Simulation summary

clean Cu(111) vs. amorphous HfO2 with 6.7 OH/nm², initial uptake of (cyclopentadienyl)tris(dimethylamido)hafnium after the inhibitor iodoethane (100 Pa; a full layer wherever it stays), precursor at 10 Pa | transition-state theory on optB88-vdW//r²SCAN+rVV10 (no better than guessing on published processes) (remark: r2SCAN+rVV10 missed its lab check on sticking probabilities; first steps on ideal surfaces, not a film's selectivity; one patch of a glass that a learned potential made; this approach missed its lab check on selectivity; uptake on HfO2 is rough) | log10 of the uptake rate on Cu(111) over that on HfO2 (150 °C) 6.0 | log10 of the uptake rate on Cu(111) over that on HfO2 (250 °C) 6.3